compound & case & method & remark & quadrupole coupling C_Q of ¹⁷O [MHz] \\
\hline
reduced-density amorphous InGaZnO4 (ρ = 5.53 g cm⁻³) & O atom (bonded to 1 In, 1 Ga and 1 Zn; 2.99 Å from the defect) at interstitial H (charge -1; as H on metal; nearest metals Zn at 1.7 Å, Zn at 1.7 Å, Ga at 3.3 Å, Zn at 3.5 Å and In at 3.7 Å) & LAK on r2SCAN geometries & such values missed their lab check; a learned potential made the glass; usually not the lowest form at this charge & 3.68 \\